Simulation summary

| Crystal | Space group | Method | Remark | ΔHf [eV/atom] | observed |
|---|---|---|---|---|---|
| Rb2SrMgBi2 | P-4m2 | r2SCAN meta-GGA | - | -0.72 | - |
| ordered Hf0.75Zr0.25RuSb | P-43m | DFT (PBEsol) | - | -0.53 | - |
| CaLa2PtN | P4/mmm | rev-vdW-DF2 | doubtful: it includes the strain energy of another functional's geometry | -0.89 | - |
| Ta4CoCuAl4 | Amm2 | mBEEF | doubtful: it includes the strain energy of another functional's geometry | -0.28 | - |
| Cu4HfTe4 | I-42m | DFT (PBEsol) | - | -0.26 | - |
| Mn5Co | P-62m | MACE-MPA-0 (machine-learned potential) | - | -0.05 | - |
| Hf2SnSe5Te | Cm | r2SCAN+D3(BJ) | - | -1.08 | - |
| ordered Mg0.75Cd0.125Zn0.125 | I4/mmm | PET-OMat-S (machine-learned potential) | - | -0.03 | - |
| La5Si2O12 | C2/m | WC | doubtful: it includes the strain energy of another functional's geometry | -3.21 | - |
| cesium nitrite | Amm2 | PBEsol+D3 | - | -1.09 | CsNO2 (Pm-3m): formation enthalpy = -85 kcal/mol (298 K) |
| NbWGe | P-62m | rev-vdW-DF2 | doubtful: it includes the strain energy of another functional's geometry | -0.19 | - |
| MnNiP4 | P2/m | DFT (PBEsol) | - | -0.58 | - |
| Y4C2SbAs | P-6m2 | r2SCAN meta-GGA | - | -0.91 | - |
| V2Se3 | R-3c | rSCAN | not the ground state; doubtful: it includes the strain energy of another functional's geometry | -0.75 | - |
| La4Sc2O9 | P-3m1 | r2SCAN+D3(BJ)-ATM | - | -3.63 | - |
| Rh3Sb | P6_3/mmc | DFT (PBEsol) | - | -0.22 | - |